Task: estimate the r2SCAN+rVV10 result for TiBr4 on unpassivated TiN(100) (undissociated, 0.86 molecules/nm²).
Answer: shortest Br(adsorbate)-Ti(surface) bond length 2.66 Å, shortest Ti(adsorbate)-N(surface) bond length 1.97 Å and largest Δr(Br–Ti) upon adsorption 0.219 Å